With HSE06, we obtain for gold at the silicon position in β-carborundum (3C polytype, charge +2, spin 1/2, about C3v symmetry, nucleus: Si with 4 C at 1.87 to 1.88 Å, 1.88 Å from the atom with the most spin, mean of 3 alike) (remark: the isotropic part lacks core polarization) a smallest-magnitude principal value of the ²⁹Si hyperfine tensor of 20.2 MHz, a ²⁹Si A-tensor principal component of second-largest magnitude of 20.4 MHz and a ²⁹Si HF tensor principal value A_ii (largest in magnitude) of 21.0 MHz.
With HSE06, we obtain for Au on Si's site next to interstitial Fe in diamond cubic Si (Fd-3m) (charge 0, spin 3/2, about Cs symmetry, nucleus: Si with 4 Si at 2.35 to 2.41 Å and 1 Fe at 2.64 Å, 2.64 Å from the atom with the most spin) (remark: the isotropic part lacks core polarization) a smallest-magnitude principal value of the ²⁹Si hyperfine tensor of -3.64 MHz, a ²⁹Si A-tensor principal component of second-largest magnitude of -3.76 MHz and a ²⁹Si HF tensor principal value A_ii (largest in magnitude) of -7.37 MHz.
With HSE06, we obtain for Sb on Hf's site in HfSiO4 (I41/amd) (charge -2, spin 1/2, about D2d symmetry, nucleus: Si with 4 O at 1.61 to 1.65 Å, 3.03 Å from the atom with the most spin, mean of 2 alike) (remark: this charge is never the stable one; the isotropic part lacks core polarization) a smallest-magnitude principal value of the ²⁹Si hyperfine tensor of 3.98 MHz, a ²⁹Si A-tensor principal component of second-largest magnitude of 4.43 MHz and a ²⁹Si HF tensor principal value A_ii (largest in magnitude) of 4.57 MHz.
Calculations on the silicon-silicon pair (Si_Al–Si_Al) in α-aluminum(III) oxide (R-3c, No. 167) (charge -1, spin 1/2, about C3 symmetry, nucleus: Si with 3 O at 1.79 Å and 1 Si at 2.15 Å, part of the defect and with the most spin) with HSE06 (remark: this charge is never the stable one; the isotropic part lacks core polarization) yield a smallest-magnitude principal value of the ²⁹Si hyperfine tensor of -1275 MHz, a ²⁹Si A-tensor principal component of second-largest magnitude of -1275 MHz and a ²⁹Si HF tensor principal value A_ii (largest in magnitude) of -1448 MHz.
With HSE06, we obtain for vanadium in an interstitial position in zinc blende Si0.5Ge0.5 (an ordered alloy, charge 0, spin 1/2, about C3v symmetry, nucleus: Si with 4 Ge at 2.39 to 2.40 Å, 4.6 Å from the atom with the most spin, mean of 6 alike) (remark: the ground state is unsure; the isotropic part lacks core polarization) a smallest-magnitude principal value of the ²⁹Si hyperfine tensor of 14.0 MHz, a ²⁹Si A-tensor principal component of second-largest magnitude of 14.6 MHz and a ²⁹Si HF tensor principal value A_ii (largest in magnitude) of 15.3 MHz.
Calculations on Pd on Si's site in beta-Si3N4 (P63/m) (charge +1, spin 1/2, about Cs symmetry, nucleus: Si with 4 N at 1.72 to 1.73 Å, 3.15 Å from the atom with the most spin, mean of 2 alike) with HSE06 (remark: the isotropic part lacks core polarization) yield a smallest-magnitude principal value of the ²⁹Si hyperfine tensor of -4.18 MHz, a ²⁹Si A-tensor principal component of second-largest magnitude of -4.68 MHz and a ²⁹Si HF tensor principal value A_ii (largest in magnitude) of -8.64 MHz.
Calculations on the oxygen-silicon pair (O_As–Si_As) in gallium monoarsenide (charge -1, spin 1/2, about C1 symmetry, nucleus: Si with 4 Ga at 2.37 to 2.42 Å, part of the defect, 4.53 Å from the atom with the most spin) with HSE06 (remark: this charge is never the stable one; rough, as it's sensitive to the k-mesh; the isotropic part lacks core polarization) yield a smallest-magnitude principal value of the ²⁹Si hyperfine tensor of -2.39 MHz, a ²⁹Si A-tensor principal component of second-largest magnitude of -2.46 MHz and a ²⁹Si HF tensor principal value A_ii (largest in magnitude) of -5.26 MHz.